ordered In₀.₅Ga₀.₅Se, zinc at the indium position in a sheet, 1 out of 8 by r²SCAN+rVV10 -> total spin magnetic moment of the cell 1 μB, largest single-site spin moment (m_max) 0.080 μB
Rb₂MoAgCl₆ [Fm3̄m, no. 225], sulfur at the chlorine position, 1 out of 18 by PBEsol -> total spin magnetic moment of the cell 8 μB, largest single-site spin moment (m_max) 2.377 μB
3C-SiC, nitrogen at the carbon position, 1 out of 27 by HSE06 (remark: doubtful) -> total spin magnetic moment of the cell 0.000 μB, largest single-site spin moment (m_max) 0.000 μB
BaLaGaO₄ [P2₁2₁2₁, no. 19], cadmium at the gallium position, 1 out of 4 by PBE -> total spin magnetic moment of the cell 0.999 μB, largest single-site spin moment (m_max) 0.219 μB
nitratine (NaNO₃), silicon at the nitrogen position, 1 out of 6 by r2SCAN -> total spin magnetic moment of the cell 1 μB, largest single-site spin moment (m_max) 0.223 μB
spinel CdCr₂O₄, indium at the cadmium position, 1 out of 4 by vdW-DF (remark: doubtful: the moment doesn't fit the electron count, so bands are partly filled on this k-mesh) -> total spin magnetic moment of the cell 24.6 μB, largest single-site spin moment (m_max) 2.905 μB
Zn₃SSeTe [P3m1, no. 156], antimony at the selenium position, 1 out of 4 by RPBE (remark: doubtful: the moment doesn't fit the electron count, so bands are partly filled on this k-mesh) -> total spin magnetic moment of the cell 0.549 μB, largest single-site spin moment (m_max) 0.094 μB
ordered Mo₀.₅W₀.₅Se₂ [P6̄m2, no. 187], neutral hydrogen interstitial, supercell size: 24 atoms by HSE03 (remark: doubtful) -> total spin magnetic moment of the cell 0.500 μB, largest single-site spin moment (m_max) 0.127 μB